Calculated properties

GST-124, two-dimensional crystal; DFT (PBEsol) (remark: doubtful); electron affinity 4.4 eV
PbCsFBr2 [P4/mmm], -1.5% uniaxial strain along [110]; DFT (LDA); cell parameter a 5.894 Å; lattice parameter c 4.639 Å; ρ 5.348 g/cm3; average nearest-neighbour interatomic distance 2.857 Å; minimum first-shell distance around Br 2.947 Å; distance from Br to its farthest first-shell neighbor 2.947 Å
L12 Ir3Ta [Pm-3m]; DFT (LDA); average DOS within approximately ±0.2 eV of the Fermi level 0.380 states/eV per atom; mean carrier speed at the Fermi energy 5.946 10⁵ m/s
Li2TaNbO6 [R-3], at 12 GPa; AM05; computed direct gap E_g,dir 3.046 eV
rock-salt columbium carbide; DFT (PBEsol); incompressibility 322 GPa [observed: bulk modulus 307 GPa (initial value from lattice parameter compression, shock-based marker pressure scale, high-pressure X-ray diffraction)]
C5SiN8 [R-3m]; DFT (PBEsol); ρ 3.525 g/cm3; average nearest-neighbour interatomic distance 1.446 Å; cell parameter a 4.813 Å; lattice parameter c 14.11 Å; mean radius of the first coordination shell around the carbon site 1.705 Å
Cu3Cr4O8 [P-1]; PBE+U; cell parameter a 6.360 Å; b-axis lattice constant 6.375 Å; lattice parameter c 6.750 Å
Nb2CdSr3O9 [P-3m1]; DFT (PBE) (remark: doubtful); direction-averaged hole mass m_h (harmonic mean) 1.146 mₑ
Mo2WTaS8 [P3m1]; DFT (PBE); computed VBM–CBM gap 0.0 eV
NaKGeF6 [F-43m], -1% biaxial strain in the (001) plane; PET-MAD-S 1.6+D3(BJ) (machine-learned potential); min. optical phonon freq. at Γ (imag. as negative) 23.20 1/cm
GaAlIn2As4 [P3m1], at 1.5 GPa; DFT (PBEsol); volume per atom 25 Å³ per atom
B2 NiMn [Pm-3m], at 15 GPa; DFT (PBEsol); net magnetic moment μ 2.1 Bohr magnetons per atom
B5N2As3 [Imm2], at 4 GPa; DFT (PBE); volume per atom 10 Å³ per atom
Ti3CoPd2Ge3 [Amm2]; DFT (PBE); formation energy per atom -0.6 eV per atom
GeSi3O8 [C2]; DFT (PBEsol); formation energy per atom -2.6 eV per atom
NaAgHI [P4mm]; revPBE; m_e* 0.29 mₑ